Task: estimate the r2SCAN meta-GGA result for Ba₂Ag₄ZnIn₃ in P4̄m2, no. 115.
Answer: enthalpy of formation -0.3 eV per atom

Q: What does r2SCAN meta-GGA give for Ca₇Au₃ in Pbca, no. 61?
A: The Ca 3d projected DOS at the Fermi level (states/eV per Ca atom) is 0.50 and the Au 5d projected DOS at the Fermi level (states/eV per Au atom) is 0.034.

Task: estimate the r²SCAN+U result for SrAcMo2O8 in I-4m2.
Answer: conduction-band effective mass 6.40 m₀

Task: estimate the r²SCAN+rVV10 result for SrCdBi₂ in I4/mmm, no. 139.
Answer: atomic volume 31 Å³/atom

Task: estimate the r2SCAN meta-GGA result for Mg3Pt4Ga in I4/mmm.
Answer: perceptual lightness L* 79, CIELAB a* (+ red, − green) 2, b* value 2 and CIE 1976 a,b chroma 3

Task: estimate the r2SCAN meta-GGA result for MoRh₃Ga₂ in P4/mmm, no. 123.
Answer: width of the photon-energy range with hyperbolic dispersion 0.00 eV and absorptive part ε2 of the interband dielectric function averaged from 800 to 2500 nm 35

Q: What does r²SCAN+rVV10 give for Nb₂WSeS₅ in Cm, no. 8?
A: The stiffness matrix element C46 is 3.3 GPa.

Q: What does r2SCAN meta-GGA give for Hf₃Ru₄Ge in Pmmm, no. 47?
A: The Hf 5d projected DOS at the Fermi level (states/eV per Hf atom) is 0.095, the Ru 4d projected DOS at the Fermi level (states/eV per Ru atom) is 0.064, the Ge 4s projected DOS at the Fermi level (states/eV per Ge atom) is 0.008 and the Ge 4p projected DOS at the Fermi level (states/eV per Ge atom) is 0.044.